{"compound": "orthorhombic Ti3VO8", "space_group": "Immm", "system": "+1.5% biaxial strain in the (100) plane", "method": "PBEsol", "net magnetic moment [μB per atom]": 0.08}